First-principles data

According to DFT (r2SCAN), Ti at the Hf position in ferroelectric orthorhombic HfO2 has an E(1+/0) - E_VBM of -0.10 eV, an E(0/1−) - E_VBM of 3.30 eV and an E(1−/2−) - E_VBM of 4.36 eV.
According to DD-RSH-CAM, a P-on-Se antisite defect in rhombohedral CdIn4P4Se (R3m) has an E(0/1−) - E_VBM of 0.06 eV and an E_CBM - E(0/1−) of 1.28 eV.
At the r2SCAN+rVV10 with HSE06 band edges level, Al at the Mg position in tetragonal MgCd4Se5 (I-4) shows an E(1+/0) - E_VBM of 1.92 eV and an E_CBM - E(1+/0) of 0.02 eV.
According to r2SCAN with HSE06 band edges, interstitial H in tetragonal Mg2Zn3SeS4 (I-4m2) has an E(1+/1−) - E_VBM of 2.10 eV and an E_CBM - E(1+/1−) of 1.43 eV.
At the r2SCAN with HSE06 band edges level, a N self-interstitial in monoclinic LiBeN (P21/c) shows an E(1−/3−) - E_VBM of 3.63 eV and an E_CBM - E(1−/3−) of 0.27 eV.
At the DD-RSH-CAM level, interstitial H in monoclinic RbBSe3 (P21/c) shows an E(1+/0) - E_VBM of 1.25 eV, an E_CBM - E(1+/0) of 2.03 eV, an E(0/1−) - E_VBM of 1.41 eV and an E_CBM - E(0/1−) of 1.87 eV.
At the hybrid DFT (HSE06) level, N at the Te position in monoclinic Cu2CdGeTeS3 (Cm) shows an E(0/1−) - E_VBM of 0.05 eV and an E_CBM - E(0/1−) of 1.15 eV.
According to r2SCAN with HSE06 band edges, interstitial H in monoclinic SrTiSiO5 (C2/c) (remark: further charges may be stable) has an E(1+/0) - E_VBM of 3.70 eV and an E_CBM - E(1+/0) of 0.82 eV.
According to r2SCAN with HSE06 band edges, a missing Sr atom in orthorhombic SrCaSn (Pnma) has an E(0/1−) - E_VBM of 0.01 eV, an E_CBM - E(0/1−) of 0.66 eV, an E(1−/2−) - E_VBM of 0.05 eV and an E_CBM - E(1−/2−) of 0.62 eV.
At the DD-RSH-CAM level, Br on S's site in Sb2AsS2 (C2/m) (site 4i at 0.2 0 0.74) (remark: further charges may be stable) shows an E(1+/0) - E_VBM of 0.55 eV and an E_CBM - E(1+/0) of 0.00 eV.
According to r2SCAN with HSE06 band edges, a missing S atom in orthorhombic ErCuS2 (Pnma) (Wyckoff position 4c at (0.3, 0.25, 0.26)) (remark: further charges may be stable; 4f levels left out) has an E(2+/0) - E_VBM of 1.26 eV and an E_CBM - E(2+/0) of 1.39 eV.
According to hybrid DFT (HSE06), a H–Ti defect pair (H_i–Ti_Si) in β-Si3N4 (remark: some electrons of Ti_Si–H_i(-3) may be the host's own) has an E(2−/3−) - E_VBM of 5.65 eV and an E_CBM - E(2−/3−) of 0.13 eV.
At the hybrid DFT (HSE06) level, Li at the Zn position in rhombohedral KZn4P3 (R-3m) (Wyckoff position 6c at (0, 0, 0.2)) shows an E(0/1−) - E_VBM of 0.01 eV and an E_CBM - E(0/1−) of 1.19 eV.
According to DD-RSH-CAM, a missing Mg atom in tetragonal BaMgAsF (P4/nmm) has an E(0/2−) - E_VBM of 0.83 eV and an E_CBM - E(0/2−) of 1.80 eV.
According to hybrid DFT (HSE06), O at the P position in rhombohedral CdInPSe (R3m) has an E(1+/0) - E_VBM of 1.34 eV and an E_CBM - E(1+/0) of 0.02 eV.
At the DD-RSH-CAM level, Li at the Sr position in beta-SrCN2 (remark: further charges may be stable) shows an E(0/1−) - E_VBM of 1.58 eV and an E_CBM - E(0/1−) of 4.40 eV.
According to r2SCAN with HSE06 band edges, Sb on Sn's site in ZnSn2O5 (Cmcm) has an E(1+/0) - E_VBM of 2.72 eV and an E_CBM - E(1+/0) of 0.02 eV.
At the hybrid DFT (HSE06) level, a Se self-interstitial in cubic MgCd3Se4 (P-43m) shows an E(2+/1+) - E_VBM of 0.13 eV, an E_CBM - E(2+/1+) of 1.91 eV, an E(1+/0) - E_VBM of 0.42 eV and an E_CBM - E(1+/0) of 1.62 eV.
According to DD-RSH-CAM, interstitial H in luzonite-type InGa3N4 has an E(1+/0) - E_VBM of 2.38 eV and an E_CBM - E(1+/0) of 0.02 eV.
According to r2SCAN with HSE06 band edges, F at the S position in orthorhombic Cu2SiSeS2 (Imm2) (remark: further charges may be stable) has an E(1+/1−) - E_VBM of 1.17 eV and an E_CBM - E(1+/1−) of 0.09 eV.
At the r2SCAN with HSE06 band edges level, a missing Si atom in tetragonal MgCdSi2P4 (I-4) (2d site at (0, 0.5, 0.75)) (remark: further charges may be stable) shows an E(2+/1+) - E_VBM of 0.85 eV, an E_CBM - E(2+/1+) of 1.27 eV, an E(1+/0) - E_VBM of 0.93 eV, an E_CBM - E(1+/0) of 1.19 eV, an E(0/3−) - E_VBM of 2.02 eV and an E_CBM - E(0/3−) of 0.10 eV.
At the r2SCAN with HSE06 band edges level, Sr vacancy in Sr2(CN2)Cl2 (C2/m) shows an E(1−/2−) - E_VBM of 2.13 eV and an E_CBM - E(1−/2−) of 3.33 eV.
According to r2SCAN+rVV10 with HSE06 band edges, F on Te's site in InAlTe3 (Cc) (site 4a at 0.39 0.43 0.65) has an E(1+/0) - E_VBM of 0.60 eV, an E_CBM - E(1+/0) of 1.00 eV, an E(0/1−) - E_VBM of 0.62 eV and an E_CBM - E(0/1−) of 0.99 eV.
According to r2SCAN with HSE06 band edges, Al on Cu's site in CuAlTeSe (Cc) (remark: further charges may be stable) has an E(2+/0) - E_VBM of 1.30 eV, an E_CBM - E(2+/0) of 0.86 eV, an E(0/2−) - E_VBM of 2.12 eV and an E_CBM - E(0/2−) of 0.04 eV.